First-principles data

We ran RPBE ΔSCF on r2SCAN+rVV10 geometries on a Cl atom (in Cl2W; bonded to W, and to 3 Mo of the surface) of reacted WCl6 (split into Cl2W (on Mo) and 4 × Cl (on Mo)) on adsorbate-free Mo (110) facet (0.89 nm⁻² coverage) (remark: its lab check passed, but had no case like this; other products may be lower) and found that its core-level Cl 2p3/2 binding energy (from the Fermi level, calibrated to one measured line) is 199.84 eV.
When a Cl atom (bonded to Al; accepting 2 H bonds from O) of intact adsorbed [AlMe2Cl]2 on (101)-oriented α-cristobalite SiO₂ with a single-silanol surface concentration of 4.9 × 10¹⁴ cm⁻² (0.61 nm⁻² coverage) is calculated with PBEsol ΔSCF on r2SCAN+rVV10 geometries (remark: its lab check passed, but had no case like this; partly dissociated, with a bond stretched by over 18%), the core-level Cl 2p3/2 binding energy (from the vacuum level of the adsorbate-free surface, calibrated to one measured line) is 204.76 eV.